When MgV₂S₆ (C2/m) (+1.5% biaxial strain in the (001) plane) is calculated with PBEsol (remark: doubtful), the mean electronic relative permittivity is 10.86 and the long-wavelength refractive index (mean over directions) is 3.296.
We ran r2SCAN on Ga2Al2BP5 (R3m) (+1% biaxial strain in the (10-10) plane) and found that its volume is 19 Å³/atom.
We ran PET-OMat-S (machine-learned potential) on HfPdCu (P4/nmm) and found that its bulk modulus is 141 GPa.
We ran N12 on tetragonal YC2 (I4/mmm) (+1% uniaxial strain along [110]) (remark: without LO-TO splitting) and found that its highest zone-center phonon frequency is 1715 cm-1.